First-principles data

Compound, Symmetry, Method, Au NQCC (absolute value) [MHz], Highest-frequency Au NQR line [MHz]
Au1 Sn1 Sr1, "P6̄m2, hexagonal", r²SCAN, 605, 302